Y$_3$PdN (Cmcm) | r²SCAN | log moment slope with log volume: 0.70 | hydrostatic bulk modulus: 92.6 GPa
YNi$_4$B (P6/mmm) | r²SCAN | interband ε2 (3 eV): 11 | interband ε2 (5 eV): 6.5
Li$_3$CuCl$_6$ (Cmc2$_1$) | r²SCAN | mean Bader charge (Li): 0.91 e | mean Bader charge (Cu): 1.03 e | mean Bader charge (Cl): -0.63 e
(C$_2$H$_{10}$N$_2$)(C$_4$H$_2$O$_4$) (P$\bar{1}$) | r2SCAN+rVV10 | mean Bader basin volume (C): 8.0 Å³ | mean Bader basin volume (H): 4.2 Å³ | mean Bader basin volume (O): 16.6 Å³ | mean Bader basin volume (N): 12.6 Å³